Simulation summary

DFT-LDA gives PdCu2Te6 (P-31m) a DOS within ~0.2 eV of EF of 0.545 states/eV per atom.
r2SCAN+SOC predicts that ScTaPt4Ga2 (P-6m2) (at 9 GPa) has a DOS within ~0.2 eV of EF of 0.394 states/eV per atom.
HSE12s gives hexagonal intermetallic LaLi3Al2 (P6/mmm) a DOS within ~0.2 eV of EF of 0.573 states/eV per atom.
HSE gives monoclinic Hf2InTe4 (hafnium indium telluride) (P2/m) (ε = +3% along [010], all other strain components zero) a DOS within ~0.2 eV of EF of 0.337 states/eV per atom, an energy relative to the unstrained structure of 6.036 meV atom⁻¹ and a uniaxial tensile stress (negative in compression) of 1.872 GPa.
BEEF-vdW gives trigonal intermetallic Cu7Ag2 (P-31m) a DOS within ~0.2 eV of EF of 0.262 states/eV per atom.
GGA-PBEsol gives rhombohedral KErO2 (potassium erbium oxide) (R-3m) ([0001] axis strained uniaxially by +1.6%) (remark: doubtful: the run may have ended in a false, metastable or unconverged electronic or spin state) a DOS within ~0.2 eV of EF of 1.727 states/eV per atom, a mean magnitude of the group velocity on the Fermi surface of 0.270 10⁵ m/s and a spin polarization near EF of -100 %.
DFT-LDA gives Mo4AuGeC2 (P-6m2) a DOS within ~0.2 eV of EF of 0.566 states/eV per atom.
r2SCAN+SOC predicts that LaZr2Sn (Cmcm) has a DOS within ~0.2 eV of EF of 0.917 states/eV per atom.
HSE predicts that tetragonal intermetallic Y2FeAu (P4/mmm) (under biaxial strain of +1.5% in the (001) plane, other dimensions fixed) has a DOS within ~0.2 eV of EF of 0.432 states/eV per atom, a spin polarization near EF of 22.64 % and a largest local spin magnetic moment μ_spin of 2.779 μ_B.
DFT-LDA gives hexagonal Hf4AuGeC2 (P-6m2) a DOS within ~0.2 eV of EF of 0.444 states/eV per atom.
OFR2 predicts that cubic intermetallic MnPt2Sn (Fm-3m) has a DOS within ~0.2 eV of EF of 0.466 states/eV per atom, a mean magnitude of the group velocity on the Fermi surface of 7.232 10⁵ m/s, a spin polarization near EF of -18.29 % and a largest local spin magnetic moment μ_spin of 3.922 μ_B.
r²SCAN predicts that monoclinic La3In4Ge2 (lanthanum indium germanide) (C2/m) has a DOS within ~0.2 eV of EF of 0.357 states/eV per atom, a Hill shear modulus of 36.92 GPa, a polycrystalline Young's modulus (Hill) of 91.14 GPa, a Voigt-Reuss-Hill Poisson ratio ν_VRH of 0.234, a polycrystalline longitudinal sound velocity of 3.969 km s⁻¹ and an isotropic aggregate VS of 2.338 km s⁻¹.
DFT-LDA gives orthorhombic intermetallic CoCu2Pt2Pd4 (Imm2) a DOS within ~0.2 eV of EF of 1.173 states/eV per atom, a spin polarization near EF of -49.98 % and a largest local spin magnetic moment μ_spin of 1.913 μ_B.
HSE predicts that tetragonal intermetallic MgLi8 (I4/mmm) has a DOS within ~0.2 eV of EF of 0.391 states/eV per atom.
LDA+SOC gives tetragonal LaMnPdSb2 (lanthanum manganese palladium antimonide) (P4/nmm) a DOS within ~0.2 eV of EF of 0.721 states/eV per atom, a largest local spin magnetic moment μ_spin of 2.947 μ_B and a max. abs. orbital moment on a single atom of 0.055 μ_B.
HSE gives SrPd3Ge (Imma) a DOS within ~0.2 eV of EF of 0.348 states/eV per atom.
DFT-LDA predicts that trigonal Sc2CuGeO5 (P3m1) has a DOS within ~0.2 eV of EF of 0.480 states/eV per atom, a spin polarization near EF of -2.84 % and a largest local spin magnetic moment μ_spin of 0.101 μ_B.
GGA-PBEsol gives Ta5C3P2 (R-3m) a DOS within ~0.2 eV of EF of 0.269 states/eV per atom.
optB88-vdW predicts that orthorhombic intermetallic Ti2Cu3Al (Cmmm) has a DOS within ~0.2 eV of EF of 0.745 states/eV per atom, a spin polarization near EF of 5.34 % and a largest local spin magnetic moment μ_spin of 0.506 μ_B.
r²SCAN gives cubic intermetallic RuPt (Pm-3m) (in the unit cell of RuAl) a DOS within ~0.2 eV of EF of 1.111 states/eV per atom, a mean magnitude of the group velocity on the Fermi surface of 4.945 10⁵ m/s, a stiffness matrix element C12 of 548.9 GPa and a stiffness matrix element C44 of 294.4 GPa.
HSE predicts that Cu3SbSe4 (I-42m) (+2% uniaxial strain along [001], other dimensions held) has a DOS within ~0.2 eV of EF of 0.065 states/eV per atom.
r²SCAN predicts that orthorhombic NbW2CN2 (Amm2) ([100] axis strained uniaxially by -1%) has a DOS within ~0.2 eV of EF of 0.311 states/eV per atom, an energy relative to the unstrained structure of 2.733 meV atom⁻¹ and a uniaxial tensile stress (negative in compression) of -8.157 GPa.
GGA-PBEsol gives Nb2VN3 (R32) (+0.8% uniaxial strain along [1-100]) a DOS within ~0.2 eV of EF of 0.149 states/eV per atom, an energy relative to the unstrained structure of 0.897 meV atom⁻¹ and a uniaxial tensile stress (negative in compression) of 3.816 GPa.
r²SCAN predicts that orthorhombic intermetallic Ta3Pt4Cu (Pmmm) has a DOS within ~0.2 eV of EF of 0.549 states/eV per atom.